Simulation summary

With r2SCAN with HSE06 band edges, we obtain for interstitial Mo in ScAl7N8 in Cm (an ordered alloy) (remark: a lower state may be missing; less sure for a partly filled d or f shell; a charge may not be stable; the host's gap may be too narrow) a trap level Et − Ev (-1/-3) of 5.21 eV and a trap depth Ec − Et (-1/-3) of 0.14 eV.